Calculated properties

HSE06 at r2SCAN's lattice predicts that C on O's site next to Mg on Hf's site in HfO2 (Pca21) (charge +1, at a 3-fold site of O, C1 symmetry) has an interatomic distance d_C–O from the defect C, averaged over 2 adjacent O atoms of 1.394 Å. r²SCAN gives the $\mathrm{C_{O}}$-$\mathrm{Y_{Zr}}$ complex in HfZrO$_{4}$ (Pc, #7) (polar orthorhombic phase, Hf and Zr in alternate (001) planes, charge +2, at a 4-fold site of O, C1 symmetry) an interatomic distance d_C–O from the defect C, averaged over 2 adjacent O atoms of 1.393 Å and a net spin magnetic moment of 1 Bohr magnetons.